- Rh7B3 (P63mc): r2SCAN net magnetic moment μ 0.0 μ_B/atom
- BiYPbO6 (P312, #149): r2SCAN net magnetic moment μ 0.0 μ_B/atom
- CdCs2Br6 (P21/c, #14): r2SCAN+rVV10 net magnetic moment μ 0.0 μ_B/atom
- CuCs2HS2 (C2/m, #12): r2SCAN+rVV10 net magnetic moment μ 0.0 μ_B/atom
- PdYAs (P4/nmm, #129): r2SCAN+rVV10 net magnetic moment μ 0.0 μ_B/atom
- Au2Cu2Ba3 (Immm, #71): PBE net magnetic moment μ 0.0 μ_B/atom
- CuSrNa2H5 (I4/mcm, #140): r2SCAN net magnetic moment μ 0.0 μ_B/atom
- GaRhSc2 (P4/mmm, #123): r2SCAN net magnetic moment μ 0.0 μ_B/atom
- Ba2OTe (R-3m): r2SCAN net magnetic moment μ 0.0 μ_B/atom
- YbSm2CF4 (R-3m, #166): r2SCAN (remark: 4f moments left out; the magnetic order is undecided) net magnetic moment μ 0.0 μ_B/atom
- ThAs (Pm-3m): PBE net magnetic moment μ 0.0 μ_B/atom
- Pt2RhNi2 (P4mm, #99): r2SCAN (remark: the magnetic order is undecided) net magnetic moment μ 0.0 μ_B/atom